First-principles data

r2SCAN with a full core hole run on amorphous In-Ga-Zn-O (In:Ga:Zn = 1:3:6), O atom (neighbours Ga at 1.96 Å (which has 4 O), Ga at 1.98 Å (4 O), Zn at 1.98 Å (4 O), Zn at 2.24 Å (4 O); 2.81 Å from the defect) at an O vacancy (charge +2; the missing O was bonded to 2 Ga and 2 Zn; nearest metals Zn at 2.1 Å, Ga at 2.5 Å, Zn at 2.5 Å, Ga at 3.3 Å and Ga at 3.3 Å), 1 eV smearing, energy calibration from the experimental ZnO peak position (remark: not checked against measurements; a learned potential made the glass; includes a lasting rearrangement of the glass) finished: peak cross-section of the O K-edge absorption (1st of 3 peaks) = 1.25 Mb, peak cross-section of the O K-edge absorption (2nd of 3 peaks) = 1.05 Mb, peak cross-section of the O K-edge absorption (3rd of 3 peaks) = 0.46 Mb
ωB97M-V/C-PCM//B3LYP-D4 run on conversion of Br2 and GeH2(SiH3)2 to SiH3Br and GeH2Br(SiH3) in an aqueous medium, un-ionized molecules at 1 M in pure water, without explicit solvation (remark: checked against only a few measurements) finished: Gibbs energy of reaction at 25 °C = -250.8 kJ/mol
PBEsol on rescaled r2SCAN geometries run on excess helium atom in a-Ta4N5, mean over cells, most stable site half filled in equilibrium with ideal He gas (remark: not checked against measurements; a cell of the glass isn't fully settled; a learned potential made the glass) finished: log10 of the gas pressure in bar (25 °C) = 18.1, log10 of the gas pressure in bar (100 °C) = 15.6, log10 of the gas pressure in bar (400 °C) = 11.3
r2SCAN ΔSCF on r2SCAN+rVV10 geometries run on HfO2(-111) (monoclinic, hydroxylated, 2.3 terminal OH + 2.3 bridging OH + 2.3 H2O per nm²), surface O atom (bonded to 2 H and Hf; donating an H bond to O; 0.2 Å below the adsorbate-free surface's top heavy atom) beside intact adsorbed RuO4, surface concentration Γ = 0.76 nm⁻² (remark: its lab check passed, but had no case like this; a bond of the surface opens) finished: core-level O 1s binding energy (from the vacuum level of the adsorbate-free surface, calibrated to one measured line) = 538.33 eV, core-level O 1s binding-energy shift (relative to the substrate's own line) = 3.59 eV, initial-state part of the O 1s shift (relative to the substrate's own line) = 1.87 eV, final-state (screening) part of the O 1s shift (relative to the substrate's own line) = 1.72 eV
r2SCAN run on non-crystalline In-Ga oxide of metal composition In:Ga = 1:5, O atom (bonded to 1 In and 3 Ga; to 1 In and 2 Ga without the defect; 3.89 Å from the defect) at an O vacancy (charge +2; the missing O was bonded to 3 Ga; nearest metals Ga at 2.1 Å, Ga at 2.3 Å, Ga at 2.7 Å, Ga at 2.7 Å and Ga at 3.8 Å) (remark: such values missed their lab check; a learned potential made the glass) finished: quadrupole coupling C_Q of ¹⁷O = -1.85 MHz, field-gradient asymmetry η = 0.56
HSE06 ΔSCF on r2SCAN geometries run on Ga2O3 with an amorphous structure, Ga atom (with a share of the trapped electrons; neighbours O at 1.87, 1.88 and 1.91 Å; nearest metal Ga at 2.40 Å; 3.31 Å from the defect) at interstitial H (charge -1; as a hydroxyl; nearest metals Ga at 2.3 Å, Ga at 2.3 Å, Ga at 2.4 Å, Ga at 2.5 Å and Ga at 2.9 Å) (remark: not checked against measurements; a learned potential made the glass; metals trap two of the electrons; includes a lasting rearrangement of the glass; without the cell's charged background, about 0.2 eV higher per unit of positive charge) finished: core-level Ga 2p binding-energy shift (relative to its element's mean in the defect-free film) = -0.58 eV
r2SCAN + T-matrix run on diamond (carbon), Si interstitial defect, charge state -1, 1 unpaired electron (remark: not checked against measurements; leaves out scattering by the defect's spin or reorientation) finished: lowest resonant phonon-scattering frequency (sharp or broad, from the scattering phase shifts) = 8.3 THz
r2SCAN run on cubic gallium(III) phosphide (No. 216), cleavage fracture on (111) planes, cleaved between atomic layers 2.36 Å apart, one surface Ga-terminated and the other P-terminated (remark: not checked against measurements; may depend on the slab's thickness) finished: relaxed work of separation (both faces together, in the 1×1 cell) = 3.23 J/m², rigid work of separation (both faces together, unrelaxed) = 3.30 J/m², rigid work of separation per broken bond = 2.65 eV
r2SCAN run on hexagonal hafnium (No. 194), F on an interstitial site at the deformation-type I2 stacking fault on (0001) (remark: not checked against measurements) finished: segregation energy (on the lowest site in the fault, negative if bound) = -0.161 eV
DD-r2SCAN run on bixbyite indium(III) oxide (No. 206), complex of an In-site vacancy and substitutional Ga on the In site, In sites: CN = 6 to O, d_avg = 2.19 Å, and CN = 6 to O, d_avg = 2.19 Å, M = 2 μB (q = +1), 1 μB (q = 0) (remark: the same atoms are lower as another defect; such values missed their lab check) finished: emission width at 0 K (electron capture at charge +1) = 0.49 eV
r2SCAN on HSE06 geometries run on indium(III) phosphide, complex of an In-site vacancy and substitutional N on the P site, charge -2, spin 1/2, about Cs symmetry, nucleus: N with 3 In at 2.11 to 2.12 Å, part of the defect, 4.65 Å from the atom with the most spin (remark: in a test radical the isotropic part was over 25% off the all-electron value) finished: isotropic ¹⁴N hyperfine coupling a = 0.62 MHz, axial ¹⁴N hyperfine coupling b (A∥ = a + 2b) = 0.47 MHz
r2SCAN ΔSCF on r2SCAN+rVV10 geometries run on α-cristobalite SiO2(101) surface with 4.9 NH2 groups per nm², N atom (in C6H18N3Zr; bonded to 2 C and Zr; one of 3 alike) of the adsorbed product of the step N-H* + Zr(NMe2)4 → N-Zr(NMe2)3* + HNMe2, surface concentration Γ = 0.61 nm⁻² (remark: its lab check passed, but had no case like this; one of several forms of this termination; the surface is metastable, as it has a lower form; the product may have lower forms) finished: core-level N 1s binding energy (from the vacuum level of the adsorbate-free surface, calibrated to one measured line) = 401.85 eV
PBE0-D3(BJ)/SMD//B3LYP-D4 run on the aqueous cleavage of the B-O bond of B(OH)2-OSi(OH)3 (a cluster model of borosilicate glass) by acid hydrolysis with H3O⁺, 4 further explicit waters, etchant at 1 mol/L, associative path (remark: this method missed its lab check; probably too high, as the hydronium must stay beside the bond) finished: Gibbs energy of the reactant complex relative to the separated reactants (25 °C) = 20.1 kJ/mol, Gibbs energy of the first transition state relative to the separated reactants (B-O forms, 25 °C) = 54.6 kJ/mol, Gibbs energy of the first intermediate relative to the separated reactants (adduct, 25 °C) = 41.1 kJ/mol, Gibbs energy of the second intermediate relative to the separated reactants (adduct, 25 °C) = 58.6 kJ/mol, Gibbs energy of the third transition state relative to the separated reactants (B-O breaks and H transfer, 25 °C) = 61.0 kJ/mol, Gibbs energy of the product complex relative to the separated reactants (25 °C) = 22.8 kJ/mol
RPBE//rev-vdW-DF2 run on Cp adsorbed on Cu(111) (remark: the same calculation in rev-vdW-DF2 missed its lab check) finished: formation energy (against CH4(g) and H2(g)) = 6.96 eV
RPBE//rev-vdW-DF2 run on elementary step AlFI2* + * → AlFI* + I* on Ni2Al3(10-11) with Al termination (remark: this method puts whole depositions too far uphill) finished: reaction energy (each species adsorbed separately) = -0.18 eV
LC-ωPBE-D3(BJ)/SMD//B3LYP-D4 with no outer waters run on the aqueous conversion of [V(C2H5O7P2)(OH)(H2O)3]⁻ (octahedral, triplet, ligand bound by 2 phosphoryl O, protonated at alcohol O and phosphoryl O) to [V(C2H5O7P2)(OH)(H2O)2]⁻ (octahedral, triplet, ligand bound by 3 phosphoryl O, protonated at alcohol O and phosphoryl O), balanced by liquid water; ligand, in any protonation state: 1-hydroxyethane-1,1-diphosphonate (remark: not checked against measurements) finished: standard Gibbs energy change at 25 °C = 0.9 kJ/mol
LC-ωPBE-D3(BJ)/SMD//B3LYP-D4 run on aqueous oxidation of the Ge-Ge bond of Ge(OH)2-Ge on an edge of a ten-atom cage cut from germanium and capped with H, as on a (100) face (a cluster model of germanium) by H2O2, etchant conc. 1 M, single-step oxidation, 3 added explicit H₂O (remark: this method missed its lab check; ωB97M-V's barriers for Ge and SiGe are far above those from measured etch rates) finished: Gibbs energy barrier at 25 °C (largest rise from the reactants or any minimum reached first) = 150.1 kJ/mol, log10 of the Eyring rate per bond in s⁻¹ (25 °C, 1 mol/L of etchant) = -13.5
r2SCAN+rVV10 run on pristine Ir(111), band of the Ir-H stretch of IrH bonded to 9 Ir (one mode per cell) at the reacting site after the step OH* → O* + H* (earlier: OH is adsorbed alone), lateral cell size 1.0 nm² (remark: not checked against measurements; the product may have lower forms) finished: infrared intensity (per cell, field normal to the surface) = 0.3 km/mol
RPBE//rev-vdW-DF2 run on Rh(CH2CHCH2)3 adsorbed on Rh(211) precovered with 7.9 NH per nm², 1.78 nm² cell (remark: the same calculation in rev-vdW-DF2 missed its lab check on clean surfaces; an adsorbed state may be short-lived; it may split as it lands) finished: change in adsorption energy from the clean surface (positive if weaker) = 2.71 eV
TASK run on Fe on Ga's site with added H near the interface of Al2O3 on GaN(0001), 3.4 Å into the GaN from interface 1, the Ga face, (0001), of GaN against Al2O3 (remark: one site in one model; shallow levels aren't counted; the passivant doesn't stay bonded at the defect; its depth differs with its charge) finished: stable charge with the Fermi level at the VBM of GaN = 1 e, stable charge with the Fermi level at the CBM of GaN = 0.00 e
r2SCAN+rVV10 run on (0001)-oriented wurtzite-type Al0.86B0.14N between Mo-terminated MoN(0001) electrodes at zero bias, 8 cation monolayers, ordered supercell with zigzag chains of the less abundant cation, NiAs-type MoN strained to match the film in-plane, single-domain (remark: not checked against measurements) finished: lower principal strain of the electrode to fit the film (positive if tensile) = -6.4 %, higher principal strain of the electrode to fit the film (positive if tensile) = -6.1 %
r2SCAN run on OsAl (Pm-3m), Ta migration by the vacancy mechanism, starting from Ta on Os's site and a vacancy of Os, whose lowest pair has Ta moved to Al's site (remark: not checked against measurements; an upper bound; activation energies built on it missed their lab check) finished: migration barrier (in all three dimensions) = 3.60 eV, top of the highest hop in which the guest moves (above the lowest guest-vacancy pair) = 2.47 eV
LAK on r2SCAN geometries run on non-crystalline In-Zn oxide of metal composition In:Zn = 2:1, O atom (bonded to 3 In and 1 Zn; 2.78 Å from the defect) at an O vacancy with one H 3.3 Å away (charge -1; as H on metal; the missing O was bonded to 3 In and 1 Zn; the metals nearest to the vacant site are In at 1.8 Å, In at 1.9 Å, In at 2.0 Å, In at 3.4 Å and In at 3.5 Å) (remark: such values missed their lab check; a learned potential made the glass; metals trap two of the electrons, and in HSE06 such forms are almost never as stable as charge +1) finished: quadrupole coupling C_Q of ¹⁷O = 1.31 MHz
optB88-vdW//rev-vdW-DF2 run on the reaction 1.085 W(s) + O3(g) → 0.06383 W17O47(s) (remark: not checked against measurements) finished: electronic reaction energy = -11.06 eV, reaction free energy with each gas at 1 bar (200 °C) = -10.06 eV, reaction free energy with each gas at 1 bar (300 °C) = -9.86 eV, reaction free energy with each gas at 1 bar (400 °C) = -9.67 eV
HSE06 run on P on Si's site with added H near the interface of HfO2/SiO2 on Si0.75Ge0.25(001) strained to Si, 7.3 Å into the Si0.75Ge0.25 from interface 1, the upper (001) face of Si0.75Ge0.25 against SiO2 (remark: one site in one model; the passivant doesn't stay bonded at the defect; its depth differs with its charge; not checked against measurements) finished: passivation reaction energy (negative if exothermic) exchanging atoms with H2 molecules (Fermi level at mid-gap of Si0.75Ge0.25) = 1.13 eV
LAK on r2SCAN geometries run on cubic SrTiO3 (Pm-3m) with a 6.25% Ge fraction on the Ti sublattice (1.0×10²¹ cm⁻³), neutral dopants arranged periodically, fixed undoped r2SCAN cell, without spin-orbit interaction (remark: the same calculation in HSE06 missed its lab check) finished: calculated change in the band gap on doping (between the host-like band edges) = 0.027 eV
collision-limit rate theory on PBE0-D3(BJ)//ωB97X-D3(BJ) run on metathesis reaction HfHF3 + BH3 → HfH2F2 + BH2F in the gas phase (remark: not checked against measurements; no saddle was found, and the real rate may be far lower; the pair may be trapped as a complex) finished: log10 of an upper bound on the rate constant in cm³ molecule⁻¹ s⁻¹ (100 °C, high-pressure limit) = -19.6, log10 of an upper bound on the rate constant in cm³ molecule⁻¹ s⁻¹ (200 °C, high-pressure limit) = -17.3, log10 of an upper bound on the rate constant in cm³ molecule⁻¹ s⁻¹ (300 °C, high-pressure limit) = -15.7, log10 of an upper bound on the rate constant in cm³ molecule⁻¹ s⁻¹ (400 °C, high-pressure limit) = -14.6
TASK on r2SCAN+rVV10 geometries run on 2H-MoS2 (P63/mmc) containing 2.3×10²¹ cm⁻³ substitutional Zr_Mo defects (12.5% of Mo sites), neutral dopants periodically arranged in the layered bulk, cell fixed to the undoped r2SCAN+rVV10 one, spin-orbit interaction omitted (remark: the same calculation in HSE06 missed its lab check; the band edge that is followed isn't the host's outermost in this method) finished: calculated change in the band gap (undoped host with as many holes in jellium) = 0.024 eV
r2SCAN with semicore states run on amorphous InGaZnO4 (cooled at 3 K/ps), O atom (bonded to 1 In, 1 Ga and 1 Zn at 1.88 to 2.05 Å), defect-free, quenched sample 6 (remark: such values missed their lab check; a learned potential made the glass) finished: quadrupole coupling C_Q of ¹⁷O = 5.93 MHz
TASK on r2SCAN geometries run on GaSb (F-43m) with Mg on 6.25% of the Ga sites (1.1×10²¹ cm⁻³), periodic array of neutral dopants, at the undoped r2SCAN+rVV10 lattice, no spin-orbit coupling (remark: not checked against measurements) finished: Fermi level below the valence band edge (undoped host with as many holes in rigid bands) = 0.415 eV, density of states at the Fermi level (undoped host with as many holes in rigid bands) = 4.5e+21 per eV per cm³
r2SCAN + T-matrix and Boltzmann transport run on 4H-SiC (P63mc), Ca on C's site, 4H polytype, hexagonal (h) C site, charge +3, 1 unpaired electron, Ca relaxed off the site, no free-carrier scattering, 1e20 defects/cm³ (remark: this method missed its lab check on dopants that give free carriers; the defect's scattering is probably a little low; leaves out scattering by the defect's spin or reorientation; may not be converged in the phonon mesh; rough, as its electronic state depends on the k-points) finished: lattice thermal conductivity at 300 K (perpendicular to c) = 138 W/(m K), lattice thermal conductivity at 300 K (along c) = 127 W/(m K)
ωB97M-V/SMD//B3LYP-D4 run on the aqueous cleavage of the Si-N bond of Si(OH)F2-NHSiH3 (a cluster model of silicon nitride) by HO2⁻ (keeping its O-O bond), 3 further explicit waters, etchant at 1 mol/L, associative path (remark: this method missed its lab check) finished: electronic energy of the reactant complex relative to the separated reactants = -92.2 kJ/mol, electronic energy of the first transition state relative to the separated reactants (Si-O forms) = -46.8 kJ/mol, electronic energy of the first intermediate relative to the separated reactants (adduct) = -113.4 kJ/mol, electronic energy of the second transition state relative to the separated reactants (H transfer) = -59.8 kJ/mol, electronic energy of the second intermediate relative to the separated reactants (adduct) = -67.5 kJ/mol, electronic energy of the third transition state relative to the separated reactants (H transfer) = -44.4 kJ/mol